| Formula | Symmetry | System | Functional | Remark | Result |
|---|---|---|---|---|---|
| Ga4InAl2N7 | R3m | - | PBEsol | without LO-TO splitting | top optical phonon 732 cm-1 |
| Ba4SbCl5 | Immm | - | r2SCAN+D3(BJ)-ATM | - | volume 37.7 Å³/atom |
| LaTi2NiPd | I4mm | - | r2SCAN | without LO-TO splitting | top optical phonon 253 cm-1 |
| antiperovskite Y3SnC | - | in the unit cell of Y3PbC | r2SCAN | - | density of states within about 0.2 eV of the Fermi level 0.422 states/eV per atom |
| chalcopyrite LiInTe2 | I-42d, tetragonal | - | r2SCAN+D3(BJ) | - | lowest optical phonon at the zone centre (negative if imaginary) 44.39 cm⁻¹; mean electronic relative permittivity 6.445; long-wavelength refractive index (mean over directions) 2.539 |
| ordered EuSe0.5Te0.5 | Pmmn, orthorhombic | - | PET-OMat-S (machine-learned potential) | - | lowest optical phonon at the zone centre (negative if imaginary) 49.72 cm⁻¹ |
| Sn3Se2Te | C2/c, monoclinic | - | r2SCAN | without LO-TO splitting | top optical phonon 131 cm-1 |
| PtNi2Co3 | P4/mmm, tetragonal | - | r2SCAN+SOC | - | net moment 1.25 μB/atom |
| Ag3Al | Pmm2, orthorhombic | - | PBEsol | - | electron-phonon coupling constant λ 0.358; electrons' mean free path at 300 K 15.21 nm |
| Li2ScTlS2Se2 | P1, triclinic | uniaxial strain ∥ [010]: -1.5% | r2SCAN | - | volume 25.0 Å³/atom |
| Zn3S2Se | P3m1, trigonal | - | GW (G₀W₀@PBE) | - | calculated smallest direct gap 2.703 eV |
| Mg3HgSe4 | P-43m | - | PBEsol+D3 | doubtful: it includes the strain energy of another functional's geometry | energy of formation -0.95 eV/atom |